We ran MACE-MPA-0 (machine-learned potential) on the (100) surface of WMo in Cmmm (11.0 Å film) and found that its surface energy σ is 3.6 J/m².

We ran r2SCAN+rVV10 on a (11-20)-oriented LaY3O6 surface in P3m1 (d_slab = 7.4 Å) and found that its surface energy σ is 1.5 J/m².

We ran PBEsol on a (001)-oriented rutile VO2 surface in P42/mnm (d_slab = 7.0 Å) and found that its surface energy σ is 1.4 J/m².

We ran PBE+D3 on the (001) surface of orthorhombic BaCl2 in Pnma (18.7 Å film) (remark: doubtful: it includes the strain energy of another functional's geometry) and found that its surface energy σ is 0.4 J/m².

We ran PBEsol on a (110)-oriented TiCo2Al2 surface in I4mm (d_slab = 7.9 Å) and found that its surface energy σ is 2.1 J/m².

When a (11-20)-oriented YLuSe2F2 surface in R-3m (d_slab = 8.1 Å) is calculated with PBE, the surface energy σ is 0.6 J/m².

We ran LDA on a (100)-oriented In2GaSb3 surface in I-4m2 (d_slab = 9.2 Å) (remark: doubtful: it includes the strain energy of another functional's geometry) and found that its surface energy σ is 0.5 J/m².

We ran PET-OMat-S (machine-learned potential) on a (001)-oriented CrGeTe2 surface in Pnnm (d_slab = 4.1 Å) and found that its surface energy σ is 0.2 J/m².

When the (11-20) surface of MgCd2Te3 in P3m1 (7.0 Å film) is calculated with r2SCAN+D4 (remark: doubtful: it includes the strain energy of another functional's geometry), the surface energy σ is 0.4 J/m².

We ran PBEsol on a (111)-oriented fluorite-type LaH2 surface in Fm-3m (d_slab = 9.7 Å) and found that its surface energy σ is 0.7 J/m².

When a (0001)-oriented phenacite-type Ge3N4 surface (d_slab = 4.6 Å) is calculated with PET-MAD-S 1.6 (machine-learned potential), the surface energy σ is 2.3 J/m².

When a (10-10)-oriented w-BN surface in P63mc (d_slab = 6.6 Å) is calculated with PET-OMat-S (machine-learned potential), the surface energy σ is -0.6 J/m².

We ran r2SCAN on a (100)-oriented HfCoNiSi2 surface in I-4m2 (d_slab = 3.7 Å) and found that its surface energy σ is 2.3 J/m².

When a (110)-oriented tetragonal CrB surface (d_slab = 5.1 Å) is calculated with r2SCAN, the surface energy σ is 3.1 J/m².

We ran CHGNet 0.3.0 (machine-learned potential) on a (010)-oriented GeSi2N4 surface in P21/m (d_slab = 5.9 Å) and found that its surface energy σ is 1.8 J/m².

We ran PBEsol on the (11-20) surface of PdTeSe in P3m1 (9.7 Å film) and found that its surface energy σ is 0.8 J/m².